Task: estimate the r2SCAN result for NaSrInF6 in P312, #149 (7.5 GPa).
Answer: calculated band gap 6.63 eV

Q: What does HSE06 give for V3Ag4 in P6/mmm, #191 (constrained to the V3Pd4 lattice)?
A: The calculated band gap is 0.00 eV.

Q: What does HSE12s give for CsScC2S6 in R-3, #148?
A: The calculated band gap is 2.06 eV.

Task: estimate the HSE06 result for LuSbO4 in P2/c, #13 (constrained to the LuBiO4 lattice).
Answer: calculated band gap 3.77 eV

Q: What does rev-vdW-DF2 give for Mg2SeTe in P4/mmm?
A: The calculated band gap is 0.34 eV.

Task: estimate the HLE17 result for AgAuN4Te2 in P-1, #2 ([010] axis strained uniaxially by -0.75%).
Answer: calculated band gap 0.38 eV

Task: estimate the WC result for ScPd2Zn in P4/mmm, #123.
Answer: calculated band gap 0.00 eV

Task: estimate the PBE0 result for K3H2F in P-3m1, #164.
Answer: calculated band gap 5.39 eV

Q: What does HSEsol give for ZrSn2S5Se in P3m1, #156 (constrained to the TiSn2S5Se lattice)?
A: The calculated band gap is 0.83 eV.

Task: estimate the DSH result for lutetium(III) sulfide in Pnma, #62 (constrained to the Sb2S3 lattice).
Answer: calculated band gap 3.12 eV
Experimentally, unstrained Lu2S3 (corundum, R-3c) has a band gap of 3.18 eV.

Task: estimate the GW (G₀W₀@r2SCAN) result for ZnIn2Se4 in P-42m (-1% biaxial strain in the (001) plane).
Answer: calculated band gap 2.07 eV
In the lab, unstrained ZnIn2Se4 (defect chalcopyrite, I-4) shows a band gap of 1.82 eV (298 K).

Q: What does DD-RSH-CAM give for germanium(IV) sulfide in I-42d, #122 ([110] axis strained uniaxially by +2.4%)?
A: The calculated band gap is 4.28 eV.
As measured, unstrained GeS2 (phase not stated) has a band gap of 3.4 eV.

Task: estimate the evGW@r2SCAN result for RbBiSTe in R3m, #160.
Answer: calculated band gap 2.27 eV

Task: estimate the r2SCAN+D3(BJ) result for Hf2Sn2Se3S5 in Cm, #8.
Answer: calculated band gap 1.15 eV

Q: What does HISS give for LaHfRh2 in P4/mmm, #123?
A: The calculated band gap is 0.00 eV.

Q: What does PBEsol give for YNiHgGe2 in I-4m2, #119 (+1.5% biaxial strain parallel to (001))?
A: The calculated band gap is 0.00 eV.

Task: estimate the PBEsol+DMFT result for W2MoSiC4 in P3m1, #156.
Answer: calculated band gap 0.00 eV

Q: What does vdW-DF2 give for MgCdSe2 in R3m, #160?
A: The calculated band gap is 0.77 eV.

Task: estimate the HSE06 result for Hf2AgNi in Amm2, #38.
Answer: calculated band gap 0.00 eV

Task: estimate the HISS result for LuCo2Ge2 in I4/mmm, #139 ([001] axis strained uniaxially by -3%).
Answer: calculated band gap 0.00 eV

Q: What does r2SCAN give for LaAlCN2O2 in P3m1, #156?
A: The calculated band gap is 3.11 eV.

Task: estimate the PBEsol result for BaCu4As2 in Cmmm, #65 (10 GPa).
Answer: calculated band gap 0.00 eV

Task: estimate the revPBE0 result for MgLu2GeO6 in R3 (+1.2% biaxial strain in the (0001) plane).
Answer: calculated band gap 6.63 eV

Q: What does HSE06 give for Y2InBiO7 in Ama2?
A: The calculated band gap is 2.80 eV.